First-principles data

Formula & Symmetry & Case & Functional & Remark & Result \\
\hline
monoclinic FeBi$_2$NaO$_6$ & P2$_1$, No. 4 & - & r2SCAN+U & - & maximum atomic magnetic moment μ$_{max}$ 3.89 μ_B; magnetization 0.00 T; magnetic energy difference ΔE = E$_{other}$ − E$_{FM}$ (lowest-energy other order) -42 meV per magnetic atom \\
orthorhombic Al$_9$Ni$_4$Sc$_{11}$ & Cmmm, No. 65 & - & DFT-r2SCAN & - & shear modulus μ 58 GPa; tensile modulus 144 GPa \\
Sc4Ga2O & I4/mmm & - & Boltzmann equation in r2SCAN & without scattering by electrons; metallic, and in good metals electrons carry most of the heat; the lattice part leaves out scattering by electrons, so may be too high & highest-to-lowest directional ratio of lattice thermal conductivity κ$_l$ at 300 K obtained by solving the BTE with r2SCAN force constants 2.92; lowest directional κ$_L$ at 300 K (r2SCAN) 2.87 W/mK; average κ$_L$ at 300 K (BTE, r2SCAN) 6.55 W/mK \\
D8m W$_5$Si$_3$ & - & - & DFT-r2SCAN & - & intermediate-to-maximum principal plasma frequency ratio 1; solar absorptance of a flat surface 39 %; luminous transmittance in daylight (10 nm film) 22 %; LSPR quality factor −ε′/ε″ (λ = 250 nm) 0.0323; R at 250 nm 47 %; reflectance difference between polarizations at 250 nm 3 points \\
HfGe2 & Cmcm & - & r2SCAN+rVV10 & - & net magnetic moment μ 0.00 μB per atom \\
orthorhombic Gd$_3$Si$_2$O$_8$Br(1 0 0) & Ima2, No. 46 & - & DFT-r2SCAN & - & γ$_{surf}$ 0.87 J/m^2 \\
Ta2Si & Pnma & - & DFT-r2SCAN & - & shear modulus μ 123 GPa; tensile modulus 312 GPa \\
orthorhombic MgNaBO$_3$ & Pmmn, No. 59 & spin polarisation off & DFT-r2SCAN & - & formation energy -2.57 eV per atom \\